Calculated properties

Mg2Cd3Se3Te2 [R3m], -1.5% biaxial strain in the (10-10) plane; PBEsol (remark: doubtful: the gap is so narrow that the bands may be inverted); hole mass (harmonic mean over directions) 0.228 m_e
barium oxide [Pm3̄m], on the lattice of SrO; AK13; hole mass (harmonic mean over directions) 0.997 m_e
Au₂ZnGeSe₄ [Pmn2₁]; r²SCAN; hole mass (harmonic mean over directions) 0.626 m_e
SrSbS4 [P-1], -1.5% biaxial strain in the (001) plane; LDA; hole mass (harmonic mean over directions) 1.087 m_e
RbSbF₄ [C2]; mBJ (remark: doubtful); hole mass (harmonic mean over directions) 4.913 m_e
MgTl₂Se₄ [P4̄2m]; PBEsol (remark: doubtful: the gap is so narrow that the bands may be inverted); hole mass (harmonic mean over directions) 0.109 m_e
BaPO3 [Fm-3m]; v2-sregTM; hole mass (harmonic mean over directions) 0.824 m_e
CaBeAsH [P3m1], on the lattice of CaBePH; PBEsol; hole mass (harmonic mean over directions) 0.330 m_e; shear modulus (Hill average) 67.14 GPa; Young's modulus (Hill average) 161.4 GPa; elastic constant C11 221.3 GPa; elastic constant C12 59.28 GPa
alpha-quartz SiO2 [P3221], +3% shear strain between [0001] and [11-20]; GLLB-SC; hole mass (harmonic mean over directions) 3.477 m_e
Pb₂CdSn₃S₆ [C2/m]; LDA (remark: doubtful: the gap is so narrow that the bands may be inverted); hole mass (harmonic mean over directions) 0.154 m_e
Pb₇SnS₆Se₂ [C2/m]; r²SCAN (remark: doubtful); hole mass (harmonic mean over directions) 0.134 m_e
C6H7NO3 [P21/m]; SG4 (remark: doubtful); hole mass (harmonic mean over directions) 3.127 m_e
BiGaSeO₆ [P312]; r²SCAN; hole mass (harmonic mean over directions) 0.574 m_e; shear modulus (Hill average) 72.07 GPa; Young's modulus (Hill average) 188.1 GPa; elastic constant C11 294.6 GPa; elastic constant C12 139.6 GPa; elastic constant C13 99.56 GPa
LaSO [Cmce], -3.6% biaxial strain in the (010) plane; r²SCAN (remark: doubtful); hole mass (harmonic mean over directions) 1.062 m_e
lead zinc tungstate [Fm3̄m], on the lattice of Ba2ZnWO6; r²SCAN (remark: doubtful); hole mass (harmonic mean over directions) 1.776 m_e
Mg₈SeTe₇ [Fmm2], -1.5% biaxial strain in the (100) plane; r2SCAN+D3(BJ); hole mass (harmonic mean over directions) 0.507 m_e